First-principles data

At the r²SCAN+rVV10 level, the etch step (*O)3Si(CH3) + HCl(g) → (*O)2SiCl(CH3) + *OH (HCl breaking the Si-O back bond) on α-cristobalite SiO2(101) with 4.9 × 10¹⁴ Si-CH3 cm⁻² (in-plane cell area of 1.63 nm²) (remark: so low a frequency is only rough) shows a lower bound on the transition state's imaginary frequency of 86 cm-1.
According to r²SCAN+rVV10, the etch step *GaCl2 + Cl2(g) → *GaCl2-Cl + Cl (on 1 P), where Cl is shared with Ga (Cl2 splitting its Cl-Cl bond; once the site has reacted with 2 Cl2) on bare (110) surface of GaP (in-plane cell area of 1.25 nm²) (remark: the molecule first splits at other atoms; the saddle covers only a later part of the step; so low a frequency is only rough) has a lower bound on the transition state's imaginary frequency of 79 cm-1.
According to r²SCAN+rVV10, the etch step *Mg + *OH + HF(g) → *Mg-F + H2O(g) (HF turning OH into H2O) on hydroxylated MgO(111) (13.1 bridging OH nm⁻²) (in-plane cell area of 0.91 nm²) (remark: the saddle may be that of another motion; so low a frequency is only rough) has a lower bound on the transition state's imaginary frequency of 58 cm-1.
At the r²SCAN+rVV10 level, the reaction O-H* + O-ZnCl* → (O)2Zn* + HCl (later ligand exchange; following O-H* + ZnCl2 → O-ZnCl* + HCl; the grafted Zn is bonded to one O and one OH of the surface) on wurtzite-structure ZnO(0001), hydroxylated, with a bridging OH density of 5.6 nm⁻² (simulation cell of area 1.08 nm²) (remark: the polar slab has an unscreened field; the saddle may be that of another motion; so low a frequency is only rough) shows a lower bound on the transition state's imaginary frequency of 133 cm-1.